DFT results

Ni (space group Fm-3m), step along [010] on the (100) surface, unreconstructed, one layer high, from the vicinal (401) surface with terraces 6.9 Å wide
functional: r²SCAN+rVV10 on rescaled PBEsol geometries
remark: this method missed its lab check
E_step per period along the step: 381 meV
step line energy: 109.9 meV/Å

titanium mononitride (TiN) (space group Fm-3m, #225), A step, running along a close-packed direction and exposing a square microfacet, on N-terminated (111) terraces, stepped (223) surface, 12.0 Å terraces separated by unreconstructed monolayer-high steps, edge termination favored by PBEsol at the middle of the chemical potential range, least coordinated site N with 3 neighbors, 0.33 N atoms per period short of the bulk-plus-terrace count
functional: r²SCAN+rVV10 on rescaled PBEsol geometries
remark: this method missed its lab check; a single point with large forces left, so relaxing it would change the energy; the unreconstructed terrace may be unstable against steps
step energy per repeat unit under N-rich conditions (Δμ_N = 0 relative to elemental N): -6 meV

molybdenum (Mo) (space group Im-3m, #229), step edge parallel to [010] between (100) terraces, obtained from the unreconstructed stepped (901) surface with single-layer steps and 14.1 Å terraces
functional: r²SCAN+rVV10 on rescaled PBEsol geometries
remark: this method missed its lab check; not converged with the slab's thickness or the k-mesh
E_step per period along the step: -6 meV
step line energy: -1.8 meV/Å

platinum (Pt) (space group Fm-3m, #225), non-close-packed step running along [11-2] on the (111) surface, obtained from the unreconstructed stepped (354) surface with single-layer steps and 11.1 Å terraces
functional: RPBE on rescaled PBEsol geometries
remark: the same calculation in r2SCAN+rVV10 missed its lab check
E_step per period along the step: 491 meV
step line energy: 100.4 meV/Å